Calculated properties

1. hydroxylated rutile SnO₂(110) with terminal OH groups at 4.7 per nm² and bridging OH groups at 4.7 per nm², surface O atom (bonded to 2 Sn, and to Zn of the adsorbate; 0.7 Å below the adsorbate-free surface's top heavy atom) beside the adsorbed product of the step O-ZnEt* + H2O → O-Zn(OH)* + C2H6 (earlier: ZnEt2 binds at O-H and loses Et as C2H6), coverage 0.78 per nm²: r2SCAN+rVV10 (remark: the product may have lower forms) O-Sn bond distance 2.06 Å, substrate–adsorbate bond distance d(O–Zn) 1.90 Å